Simulation summary

With GW (G0W0 from r²SCAN), we obtain for TFE in P21/c (at a pressure of 2 GPa) a calculated direct gap Eg,dir of 8.954 eV.